Simulation summary

Zr-doped MgZnO₂ (Pmc2₁), 6.25% Zr_Zn, 1.3×10²¹ cm⁻³ (ordered alloy, periodic array of neutral dopants, at the undoped r2SCAN lattice, no spin-orbit coupling) was studied in HSE06 on r2SCAN geometries (remark: not checked against measurements), where its average energy of the resonant Zr d level in the conduction band (VBM = 0) equals 6.86 eV, its conduction-band Zr d-level bottom (VBM set to zero) equals 6.44 eV, its upper edge of the Zr d level in the conduction band relative to the VBM equals 7.41 eV, its degree of filling of the Zr d-derived band lying in the conduction band equals 0.0 % and its percentage zirconium character of the resonant Zr d level in the conduction band equals 51 %.